hybrid DFT (HSE06) run on orthorhombic carbon subsulfide in Cmce finished: computed minimum vertical gap between the valence and conduction bands = 2.56 eV
DD-RSH-CAM with spin-orbit coupling run on NiAs-type barium oxide in P6_3/mmc finished: computed E_gap = 4.9 eV [expt.: BaO (rocksalt, Fm-3m): band gap 4.0 eV]
G0W0 with spin-orbit coupling run on trigonal NaY2NS2 in P-3m1 finished: computed E_gap = 2.4 eV
DFT (r2SCAN) run on monoclinic Sc3InS6 in C2/c finished: heat of formation = -1.8 eV/atom
r2SCAN+U run on triclinic Ba16PbCo15O48 in P-1 finished: heat of formation = -1.9 eV/atom
DFT (r2SCAN) run on rhombohedral MgHf3N4 in R-3m finished: modulus of rigidity (G) = 158 GPa, E-modulus = 387 GPa
DFT (r2SCAN) run on orthorhombic V12Ga3Ge(1 1 2) surface in Pmmm finished: γ_surf = 2.3 J m⁻²
r2SCAN+rVV10 run on hexagonal CsK4CuAs2 in P6_3/mmc finished: total magnetic moment per atom = 0.0 μ_B/atom